{"formula": "Mg2IrCu3", "sg": "#166", "case": "neutral Cu-site vacancy, 24-atom cell", "xc": "BLYP", "D(E) averaged from about 0.4 eV below to about 0.4 eV above EF [states/eV per atom]": 0.417}